{"formula": "trigonal C5 Nb1 Si3 Ta1", "sg": "P3m1", "xc": "GGA-PBEsol", "density of states N(E) averaged over approximately EF ± 0.4 eV [states/eV per atom]": 0.271}
{"formula": "monoclinic Ca1 O10 V4", "sg": "Pm", "case": "titanium-for-vanadium substitution (Ti_{V}) (site 2 of 4), 1/8 substitution", "xc": "GGA-PBEsol", "remark": "doubtful: the cell isn't fully relaxed", "density of states N(E) averaged over approximately EF ± 0.4 eV [states/eV per atom]": 0.220, "spin polarisation of the electronic states near the Fermi level [%]": 19.09, "net magnetic moment of the simulation cell (spin only) [Bohr magnetons]": 0.699, "largest local magnetic moment (spin contribution) [Bohr magnetons]": 0.336}
{"formula": "tetragonal Ag8 Ga1", "sg": "I4/mmm", "case": "neutral interstitial hydrogen atom (H_{i}), 27-atom host supercell", "xc": "GGA-PBEsol", "density of states N(E) averaged over approximately EF ± 0.4 eV [states/eV per atom]": 0.257}
{"formula": "cubic Co4 In1 S8", "sg": "F-43m", "xc": "rMS-RPBEl", "density of states N(E) averaged over approximately EF ± 0.4 eV [states/eV per atom]": 0.541}
{"formula": "monoclinic O8 Ru3 Sr2", "sg": "C2/m", "case": "neutral strontium vacancy defect (v_{Sr}), 26-atom host supercell", "xc": "r2SCAN+rVV10", "remark": "doubtful: the run may have ended in a false, metastable or unconverged electronic or spin state", "density of states N(E) averaged over approximately EF ± 0.4 eV [states/eV per atom]": 0.389, "spin polarisation of the electronic states near the Fermi level [%]": -43.71, "net magnetic moment of the simulation cell (spin only) [Bohr magnetons]": 11.99}
{"formula": "orthorhombic In1 Se1", "sg": "Pmmn", "xc": "HISS", "density of states N(E) averaged over approximately EF ± 0.4 eV [states/eV per atom]": 0.104}
{"formula": "CuAu-I-type PtMn", "case": "silicon-for-platinum substitution (Si_{Pt}), 1/16 substitution", "xc": "HSE", "remark": "doubtful: the run may have ended in a false, metastable or unconverged electronic or spin state", "density of states N(E) averaged over approximately EF ± 0.4 eV [states/eV per atom]": 0.270, "largest local magnetic moment (spin contribution) [Bohr magnetons]": 4.239}
{"formula": "calcite-type TiBO3", "sg": "R-3c", "xc": "DFT-LDA", "density of states N(E) averaged over approximately EF ± 0.4 eV [states/eV per atom]": 0.562, "spin polarisation of the electronic states near the Fermi level [%]": 89.65, "largest local magnetic moment (spin contribution) [Bohr magnetons]": 0.920}